Computed values

* aqueous [In(NH2OH)3(H2O)3]³⁺ ion, octahedral, singlet, ligand bound by 3 O on N, protonated at amine N ×3; ligand, in any protonation state: hydroxylamine: ωB97M-V/SMD//B3LYP-D4 with no outer waters lowest Wiberg bond order from In to the ligand's O on N 0.40, highest Wiberg bond order from In to the ligand's O on N 0.41, minimum In–water Wiberg bond order 0.30, maximum In–OH₂ Wiberg bond index 0.31